Simulation summary

[DFT-PBEsol] MgCd2Zn4Te7 (R3m), at 4 GPa: effective mass of electrons = 0.10 m_0
[DFT-HSE06] C5RuSe5 (C2/c, No. 15), at 8 GPa: effective mass of electrons = 0.63 m_0